DFT results

Crystal, Space group, Theory, Average volume per atom [Å^3/atom]
SnK2O2, P212121, r2SCAN+rVV10, 21.1
Zr(SeO3)F2, Pnma, r²SCAN, 17.3
FeAs2P2, C2221, r²SCAN, 15.8
Tl2PbW2O8, R-3m, r2SCAN+rVV10, 17.3